Computed values

B12 Gd1 La1 (No. 225), +2% uniaxial strain along [110], other dimensions held by MACE-MPA-0 (machine-learned potential) -> E_strained − E_unstrained 3.738 meV/atom, uniaxial stress (+ tensile, − compressive) 5.856 GPa